Formula, Functional, Remark, Result
"Ga₀.₅₆₂₅Al₀.₄₃₇₅Sb/Al₀.₆₈₇₅Ga₀.₃₁₂₅As₀.₂₅Sb₀.₇₅ heterostructure, coherently strained to (001)-oriented GaSb", HSE06 with spin–orbit coupling, -, barrier height for electrons going from the first layer to the second layer -0.0461 eV; barrier height for holes going from the first layer to the second layer 0.201 eV; computed band gap Eg of the first layer 1.12 eV; computed band gap Eg of the second layer 1.27 eV
"Ge₀.₉₃₇₅Si₀.₀₆₂₅/Si heterostructure, coherently strained to (001)-oriented Si₀.₅Ge₀.₅", HSE06 with spin–orbit coupling, -, barrier height for electrons going from the first layer to the second layer -0.670 eV; barrier height for holes going from the first layer to the second layer 0.722 eV; computed band gap Eg of the first layer 0.741 eV; computed band gap Eg of the second layer 0.793 eV
"Cd₀.₈₇₅Zn₀.₁₂₅Te/Hg₀.₃₁₂₅Mg₀.₆₈₇₅Se₀.₆₂₅Te₀.₃₇₅ heterostructure, coherently strained to (001)-oriented Zn₀.₂₅Cd₀.₇₅Te", HSE06 with spin–orbit coupling, -, barrier height for electrons going from the first layer to the second layer -0.307 eV; barrier height for holes going from the first layer to the second layer 0.470 eV; computed band gap Eg of the first layer 1.30 eV; computed band gap Eg of the second layer 1.47 eV
AlAs0.1875Sb0.8125/InAs on InAs(001), HSE06 with spin–orbit coupling, -, barrier height for electrons going from the first layer to the second layer -1.29 eV; barrier height for holes going from the first layer to the second layer 0.116 eV; computed band gap Eg of the first layer 1.47 eV; computed band gap Eg of the second layer 0.300 eV
"GaSb/Zn₀.₉₃₇₅Hg₀.₀₆₂₅Te heterostructure, coherently strained to (110)-oriented GaSb", HSE06 with spin–orbit coupling, this method failed a lab check: barrier for electrons, barrier height for electrons going from the first layer to the second layer 0.471 eV
"Si/Ge₀.₉₃₇₅Si₀.₀₆₂₅ heterostructure, coherently strained to (001)-oriented Ge", HSE06 with spin–orbit coupling, -, barrier height for electrons going from the first layer to the second layer 0.773 eV; barrier height for holes going from the first layer to the second layer -0.482 eV; computed band gap Eg of the first layer 0.469 eV; computed band gap Eg of the second layer 0.760 eV
"GaSb/In₀.₇₅Ga₀.₂₅As₀.₄₃₇₅Sb₀.₅₆₂₅ heterostructure, coherently strained to (001)-oriented GaSb", HSE06 with spin–orbit coupling, -, barrier height for electrons going from the first layer to the second layer -0.568 eV; barrier height for holes going from the first layer to the second layer 0.101 eV; computed band gap Eg of the first layer 0.589 eV; computed band gap Eg of the second layer 0.123 eV
"CdSe/Mg₀.₄₃₇₅Hg₀.₅₆₂₅Se heterostructure, coherently strained to (001)-oriented CdSe", HSE06 with spin–orbit coupling, -, barrier height for electrons going from the first layer to the second layer -0.208 eV; barrier height for holes going from the first layer to the second layer -0.0514 eV; computed band gap Eg of the first layer 1.39 eV; computed band gap Eg of the second layer 1.13 eV
"AlN/Al₀.₈₁₂₅In₀.₁₈₇₅N heterostructure, coherently strained to (0001)-oriented AlN", HSE06 with spin–orbit coupling, -, barrier height for electrons going from the first layer to the second layer -1.28 eV; computed band gap Eg of the first layer 5.64 eV; computed band gap Eg of the second layer 3.61 eV
"In₀.₁₂₅Ga₀.₈₇₅P₀.₇₅Sb₀.₂₅/Ga₀.₅In₀.₅P heterostructure, coherently strained to (001)-oriented AlAs", HSE06 with spin–orbit coupling, -, barrier height for electrons going from the first layer to the second layer -0.138 eV; barrier height for holes going from the first layer to the second layer 0.584 eV; computed band gap Eg of the first layer 1.48 eV; computed band gap Eg of the second layer 1.93 eV
"Cd₀.₆₂₅Zn₀.₃₇₅Se/Zn₀.₅₆₂₅Cd₀.₄₃₇₅S₀.₆₂₅Se₀.₁₈₇₅Te₀.₁₈₇₅ heterostructure, coherently strained to (001)-oriented InP", HSE06 with spin–orbit coupling, -, barrier height for electrons going from the first layer to the second layer 0.256 eV; barrier height for holes going from the first layer to the second layer -0.0283 eV; computed band gap Eg of the first layer 1.62 eV; computed band gap Eg of the second layer 1.85 eV
"In₀.₈₁₂₅Ga₀.₁₈₇₅As₀.₃₁₂₅P₀.₆₈₇₅/In₀.₆₈₇₅Ga₀.₃₁₂₅As₀.₁₈₇₅P₀.₈₁₂₅ heterostructure, coherently strained to (001)-oriented InP", HSE06 with spin–orbit coupling, -, barrier height for electrons going from the first layer to the second layer 0.0996 eV; barrier height for holes going from the first layer to the second layer -0.0134 eV; computed band gap Eg of the first layer 1.10 eV; computed band gap Eg of the second layer 1.18 eV